DFT results

| compound | theory | GB segregation energy E<sub>seg</sub> per defect [eV] | interfacial energy of the grain boundary [J m-2] | excess volume V<sub>ex</sub> [angstrom] |
|---|---|---|---|---|
| Σ = 5 (210) copper grain boundary with carbon segregated to the tight substitutional site | PET-MAD (a learned potential) | -0.513 | 0.396 | 0.529 |